a substrate-free HfO₂ film 6 cation layers thick, cut parallel to the (100) plane of the antipolar Pbca crystal (hkl relative to a 10.0 Å × 5.2 Å × 5.0 Å cell, unpassivated) was studied in PBEsol on r2SCAN+rVV10 geometries (remark: not checked against measurements), where its surface energy (mean of both faces) equals 1.95 J m-2, its excess energy over the monoclinic bulk crystal (space group P21/c) equals 575.3 meV per cation, its bulk energy of the parent phase with respect to monoclinic P21/c bulk equals 42.3 meV per cation and its abs(E_vac(top face) − E_vac(bottom face)) equals 0.00 eV.
a vacuum-separated ZrO₂ (100) slab containing 6 cation planes and constructed from the non-centrosymmetric orthorhombic structure (space group Pca2_1) (unpassivated surfaces, 1×2 lateral cell, c as the polar axis) was studied in r2SCAN on r2SCAN+rVV10 geometries (remark: not checked against measurements), where its surface energy (mean of both faces) equals 1.50 J m-2, its excess energy over the monoclinic bulk crystal (space group P21/c) equals 452.8 meV per cation, its bulk energy of the parent phase with respect to monoclinic P21/c bulk equals 50.0 meV per cation and its abs(E_vac(top face) − E_vac(bottom face)) equals 0.00 eV.